DFT results

| Crystal | Case | Theory | Remark | Reactive adsorption energy from the gas (negative if exothermic) [eV] |
|---|---|---|---|---|
| XeF2 adsorbed on clean Si(100)-(2×2), primitive cell, buckled dimers | coverage 0.85 per nm², reacted: split into Xe (unbound) and 2 × F (on Si), 2 Xe-F bonds opened | ωB97M-V//r2SCAN+rVV10 | the same calculation in r2SCAN+rVV10 missed its lab check | -9.02 |
| BCl3 on the clean wurtzite ZnO(10-10) surface | coverage 0.75 per nm², reacted: split into BCl2 (on O and Zn) and Cl (on Zn), 1 B-Cl bond opened | r2SCAN+rVV10 | not checked against measurements; other products may be lower | -2.99 |